Simulation summary

crystal & system & functional & remark & oxygen-17 quadrupolar coupling C_Q [MHz] \\
\hline
InGaZnO$_{4}$ (amorphous, quench rate = 270 K/ps) & O atom (bonded to 1 In, 1 Ga and 1 Zn; 3.90 Å from the defect) at interstitial H (charge -1; as H on metal; nearest metals In at 1.9 Å, In at 1.9 Å, Zn at 2.9 Å, Ga at 3.1 Å and Zn at 3.7 Å) & LAK on r2SCAN geometries & such values missed their lab check; a learned potential made the glass; usually not the lowest form at this charge & 5.22 \\